Pd2ZrIn [Fm-3m], on the r2SCAN structure
functional: RPA
binding energy per atom relative to free atoms: 4.66 eV atom⁻¹

mullite-type Mn$_2$BiO$_5$
functional: r2SCAN+rVV10
binding energy per atom relative to free atoms: 4.90 eV atom⁻¹

RbPSe$_6$ [Pca2$_1$, No. 29]
functional: r2SCAN+rVV10
binding energy per atom relative to free atoms: 2.99 eV atom⁻¹

zirconium tin carbide MAX phase
functional: r²SCAN
binding energy per atom relative to free atoms: 6.43 eV atom⁻¹

SrMgSnSe$_4$ (strontium magnesium tin selenide) [Fdd2, No. 43]
functional: r2SCAN+rVV10
binding energy per atom relative to free atoms: 3.86 eV atom⁻¹

cubic trihafnium tetranitride
functional: r²SCAN
binding energy per atom relative to free atoms: 7.25 eV atom⁻¹

Ba$_2$GaSe$_4$ (barium gallium selenide) [P2$_1$/c, No. 14]
functional: r²SCAN
binding energy per atom relative to free atoms: 4.12 eV atom⁻¹

C14 Mg$_2$Ca, at the r2SCAN geometry
functional: RPA
binding energy per atom relative to free atoms: 1.54 eV atom⁻¹